Calculated properties

A pair made of Pt at a substitutional site and S at a substitutional site (Pt$_{Si}$–S$_{Si}$) in Si (charge -2, atom: S with 2 Si at 2.10 to 2.11 Å, part of the defect) was studied in r2SCAN ΔSCF (remark: such values missed their lab check, which had only other elements; one k-point can split like atoms by about 0.3 eV), where its S 2p initial-state CLS vs. S_Si (q = 0) equals -2.24 eV.
Within r2SCAN ΔSCF, a Pb-on-Zn substitution (Pb$_{Zn}$) in zinc-blende ZnS (space group No. 216) (charge +2, atom: S with 3 Zn at 2.42 Å and 1 Pb at 2.52 Å, 2.5 Å from the defect) (remark: such values missed their lab check, which had only other elements) is found to have an initial-state component of the sulfur 2p XPS chemical shift, referenced to the defect-free host of 1.62 eV.